rhombohedral AuInO2(10-10) surface (#166), 5.7 Å thick film; r2SCAN meta-GGA; mean distance to the closest neighbouring atom 2.021 Å; extent of the slab's atomic coordinates along the surface normal 5.292 Å; minimum atomic pair distance r_min 1.915 Å
orthorhombic AsMg3P (#25), neutral Mg vacancy defect (site 1 of 3), supercell of 30 atoms; r2SCAN meta-GGA (remark: doubtful); net spin magnetisation per cell 1.912 μ_B